{"compound": "monoclinic Cd2Ge2P3Sb", "space_group": "#5", "method": "PET-OMat-S (machine-learned potential)", "bulk modulus [GPa]": 55}
{"compound": "cubic Mo3In", "space_group": "#223", "method": "N12", "DOS within ~0.2 eV of EF [states/eV per atom]": 0.550}
{"compound": "cubic ZnLa3O", "space_group": "#221", "system": "lattice fixed to that of MgLa3O", "method": "SG4", "remark": "doubtful", "DOS within ~0.2 eV of EF [states/eV per atom]": 0.678}
{"compound": "Cu3Au-type PtCu3", "system": "[110] axis strained uniaxially by +2%", "method": "BLYP", "remark": "without LO-TO splitting", "highest Γ-point phonon frequency [cm⁻¹]": 214}
{"compound": "monoclinic ordered Cs0.4Li0.6I", "space_group": "#12", "system": "under 8 GPa pressure", "method": "N12-SX", "computed minimum direct band gap [eV]": 4.595}
{"compound": "trigonal SrMgSbH", "space_group": "#156", "method": "GGA-PBEsol", "bulk modulus [GPa]": 34}
{"compound": "tetragonal Ca8SnGeP2", "space_group": "#139", "system": "under 3 GPa pressure", "method": "HSEsol", "DOS within ~0.4 eV of EF [states/eV per atom]": 0.313}
{"compound": "rhombohedral ordered Sn0.125Si0.375Ge0.5", "space_group": "#160", "method": "rSCAN", "remark": "doubtful: the gap is so narrow that the bands may be crossed or inverted", "computed bandgap [eV]": 0.14}